Computed values

AsSc₃Te (space group P2₁/m)
functional: r2SCAN+rVV10
formation energy: -1.19 eV/atom

CSeY₂ (space group R3̄m)
functional: r2SCAN+rVV10
formation energy: -1.44 eV/atom

AlFe₆Ge (space group P4/mmm)
functional: r2SCAN meta-GGA
formation energy: -0.01 eV/atom

AlAu₂Hf (space group Fm3̄m)
functional: r2SCAN meta-GGA
formation energy: -0.54 eV/atom

Y2C electride (space group R-3m)
functional: r2SCAN meta-GGA
formation energy: -0.42 eV/atom

TcSi15C16 (space group I-43m)
functional: r2SCAN meta-GGA
formation energy: -0.17 eV/atom

Sr7Cu8SnO16 (space group Cm)
functional: r2SCAN+U
formation energy: -1.86 eV/atom

LiPd₆Ta (space group P4/mmm)
functional: r2SCAN meta-GGA
formation energy: -0.42 eV/atom